{"formula": "monoclinic HfO₂", "case": "W_Hf-La_Hf associate, charge +2, spin 1/2, about C1 symmetry, nucleus: O with 3 Hf at 2.04 to 2.14 Å, 2.83 Å from the atom with the most spin", "xc": "PBEsol on HSE06 geometries", "a_iso(¹⁷O) [MHz]": -1.65, "¹⁷O dipolar hyperfine coupling T (A∥ = a_iso + 2T) [MHz]": -4.14, "net spin within the atom's Voronoi cell [electrons]": 0.025}
{"formula": "sapphire (Al₂O₃)", "case": "Ge_Al-Cl_O associate, charge +1, spin 1/2, about C1 symmetry, nucleus: O with 3 Al at 1.85 to 2.01 Å and 1 Ge at 2.18 Å, 2.18 Å from the atom with the most spin", "xc": "r²SCAN on HSE06 geometries", "remark": "this charge is never the stable one; in a test radical the isotropic part was over 25% off the all-electron value", "a_iso(¹⁷O) [MHz]": -55.5, "¹⁷O dipolar hyperfine coupling T (A∥ = a_iso + 2T) [MHz]": -12.2}
{"formula": "monoclinic ZrO2", "sg": "P21/c", "case": "Co on Zr's site, charge +2, spin 5/2, about C1 symmetry, nucleus: O with 1 Co at 2.18 Å and 2 Zr at 2.25 to 2.30 Å, 2.18 Å from the atom with the most spin", "xc": "PBEsol on HSE06 geometries", "remark": "a lower, rearranged state exists; the ground state is unsure; another electronic state than HSE06's", "a_iso(¹⁷O) [MHz]": -15.3, "¹⁷O dipolar hyperfine coupling T (A∥ = a_iso + 2T) [MHz]": -11.4, "quadrupolar coupling constant χ of oxygen-17 [MHz]": -5.28, "net spin within the atom's Voronoi cell [electrons]": 0.759}